compound	case	method	remark	stable charge across the gap of amorphous In3GaZn2O8 [e]
Sn_In defect near the interface between amorphous Al$_{2}$O$_{3}$ and the amorphous In$_{3}$GaZn$_{2}$O$_{8}$ beneath it	0.0 Å into the amorphous Al2O3 from interface 1	TASK	one site in one model; shallow levels aren't counted	1